Simulation summary

HfTi<sub>2</sub>AlN (hafnium titanium aluminum nitride) in Cmcm, #63 by HSE06 hybrid DFT => density of states within about 0.4 eV of the Fermi energy 0.388 states/eV per atom